Simulation summary

Calculations on PbY₇Bi₈Te₂₄ in No. 160 with r²SCAN+rVV10 yield a modulus of elasticity in shear of 15 GPa and a modulus of elasticity of 37 GPa. Calculations on Cu₂Al₃ in No. 164 with r2SCAN yield a modulus of elasticity in shear of 65 GPa and a modulus of elasticity of 165 GPa. Calculations on PdSiTe₂ in No. 122 with r2SCAN yield a modulus of elasticity in shear of 22 GPa and a modulus of elasticity of 58 GPa. Calculations on Sr₄Bi₃F₁₇ in No. 148 with r²SCAN+rVV10 yield a modulus of elasticity in shear of 37 GPa and a modulus of elasticity of 97 GPa. With r2SCAN, we obtain for TaPt6Cu2 in P-31m a modulus of elasticity in shear of 68 GPa and a modulus of elasticity of 185 GPa. Calculations on SnSe₂ in No. 33 with r2SCAN yield a modulus of elasticity in shear of 9 GPa and a modulus of elasticity of 23 GPa. With r2SCAN, we obtain for La3IrIn5 in P-62m a modulus of elasticity in shear of 38 GPa and a modulus of elasticity of 96 GPa. Calculations on Cs₈Fe₈SnSi₁₅O₄₈ in No. 1 with r²SCAN+U yield a modulus of elasticity in shear of 20 GPa and a modulus of elasticity of 51 GPa.